According to vdW-DF3-opt2, TaZnAl2 in I4/mmm has a c13 of 65.27 GPa, a c33 of 265.2 GPa, a c44 of 96.80 GPa, a ν_VRH of 0.233, a polycrystalline longitudinal sound velocity of 5.630 km/s and a polycrystalline shear wave velocity of 3.322 km/s.